## orthorhombic silicon disulfide (space group Ibam, orthorhombic)
HSE06+D3(BJ) results
calculated maximum gap around the Fermi energy: 3.841 eV
calculated occupied-unoccupied gap: 3.841 eV